free-standing single layer of 1T-HfSe2 with one adsorbed indium atom was studied in r²SCAN+rVV10+SOC (remark: a shallow level, mostly set by the cell's size; depends on the cell's size; such values missed their lab check), where its (+/0) level relative to the valence band maximum equals 0.58 eV, its donor ionization energy (+/0) equals 0.20 eV and its (+1/0) charge transition level relative to the vacuum level equals -5.13 eV.
Within r²SCAN molecular dynamics, one impact of a neutral 50 eV Ar atom on single-silanol α-cristobalite SiO2(101) (4.9 nm⁻²) dosed with 2.5 nm⁻² HCl (incident along the normal, on a line that passes 1.64 Å from O 0.3 Å below the top and 1.97 Å from H at the top, slab at 0 K, depths below the host's highest atom, negative above it) (remark: one trajectory, not a mean) is found to have a depth z of the projectile 0.8 fs into the simulation of -3.95 Å, a depth z of the projectile 5 fs into the simulation of -3.30 Å, a depth z of the projectile 9.2 fs into the simulation of -2.65 Å, a depth z of the projectile 13.4 fs into the simulation of -2.00 Å, a depth z of the projectile 17.6 fs into the simulation of -1.35 Å and a depth z of the projectile 21.8 fs into the simulation of -0.70 Å.
Within LC-ωPBE-D3(BJ)/SMD//B3LYP-D4 with no outer waters and a literature proton hydration energy, the dissociation of aqueous [Zr(C2H4NO2)2(OH)2(H2O)] into H⁺ and [Zr(C2H4NO2)2(OH)3]⁻ (ligand, in any protonation state: glycinate) (remark: the same calculation in ωB97M-V/SMD missed its lab check; the method's mean absolute error on like measurements is 4.1 log units) is found to have a −log K_a at 25 °C of 7.4.
Within HSE06 ΔSCF on r²SCAN geometries, an In atom (with a share of the trapped electrons; neighbours O at 2.19, 2.24, 2.27, 2.58 and 2.64 Å; nearest metal In at 3.08 Å; 1.48 Å from the defect) at an O vacancy (charge 0; the missing O was bonded to 3 In and 1 Ga; nearest metals In at 1.5 Å, In at 2.4 Å, Ga at 2.5 Å, In at 2.6 Å and In at 2.8 Å) in amorphous In-Ga-O with In:Ga = 3:1 (remark: not checked against measurements; a learned potential made the glass; it may ionize in a larger cell; includes a lasting rearrangement of the glass) is found to have an In 3d core-level binding energy shift relative to the In average in the defect-free film of -0.74 eV.